Calculated properties

Ir1 Pt2 Sc4 Zn1 in #166, neutral Pt-on-Ir antisite defect, 32-site supercell
functional: DFT-PBEsol
density of states within about 0.4 eV of the Fermi level: 0.615 states/eV per atom

Ga3 La4 Ni1 in #25
functional: DFT-r2SCAN
density of states within about 0.4 eV of the Fermi level: 0.913 states/eV per atom

Cr3 Nb2 Si1 in #166, neutral Cr-on-Nb antisite defect, 24-site supercell
functional: PBEsol+SOC
density of states within about 0.4 eV of the Fermi level: 0.755 states/eV per atom
net spin moment of the cell: 0.303 μB
largest spin moment on one atom: 0.557 μB
largest orbital moment on one atom, in size: 0.007 μB

Cu1 Rh1 Ti1 in #107, neutral Cu-on-Ti antisite defect, 27-site supercell
functional: HISS
density of states within about 0.4 eV of the Fermi level: 0.271 states/eV per atom

Ga5 Mg1 in #155
functional: DFT-r2SCAN
density of states within about 0.4 eV of the Fermi level: 0.357 states/eV per atom

Ag4 Se5 Sn2 in #12, Sb-on-Sn substitution, site fraction 1/6
functional: DFT-r2SCAN
density of states within about 0.4 eV of the Fermi level: 0.416 states/eV per atom

Hf1 Se6 Sn1 Ta1 in #156
functional: DFT (LDA)
density of states within about 0.4 eV of the Fermi level: 0.269 states/eV per atom

In5NAs4 in Imm2, Hg substituting for In (next to 2 N), 1 in 15
functional: DFT-PBEsol
remark: doubtful: it relaxed to a cell whose proportions differ from the given one's by over 8%
density of states within about 0.4 eV of the Fermi level: 0.262 states/eV per atom

Ir6 Mo1 Ta5 in #6
functional: vdW-DF2
density of states within about 0.4 eV of the Fermi level: 0.729 states/eV per atom

Cu1 In4 Ir1 in #123
functional: DFT-HSE06
density of states within about 0.4 eV of the Fermi level: 0.365 states/eV per atom

Ag1 Ca5 in #12, neutral Ca vacancy (12-fold site), 36-site supercell
functional: optB88-vdW
density of states within about 0.4 eV of the Fermi level: 1.066 states/eV per atom

S1 Sn1 Te1 in #109, neutral S vacancy, 24-site supercell
functional: DFT-r2SCAN
remark: doubtful: the cells may differ in a second way, such as a distortion that only some of them made, so their differences needn't come from the stated change
density of states within about 0.4 eV of the Fermi level: 0.206 states/eV per atom

La2Ru2GeSi in P4mm, neutral Ru interstitial, 24-atom cell
functional: MVS
density of states within about 0.4 eV of the Fermi level: 0.605 states/eV per atom

Bi2 Hf6 Si1 in #157, neutral Bi vacancy, 27-site supercell
functional: BLYP
density of states within about 0.4 eV of the Fermi level: 0.629 states/eV per atom

Cu1 Sb5 Ti10 in #5, W-on-Ti substitution (6-fold site), site fraction 1/20
functional: DFT-r2SCAN
density of states within about 0.4 eV of the Fermi level: 0.830 states/eV per atom

Bi1 Mg1 O6 Rh2 in #146, F-on-O substitution (3-fold site), site fraction 1/24
functional: DFT-HSE06
remark: doubtful: the cells may differ in a second way, such as a distortion that only some of them made, so their differences needn't come from the stated change
density of states within about 0.4 eV of the Fermi level: 0.157 states/eV per atom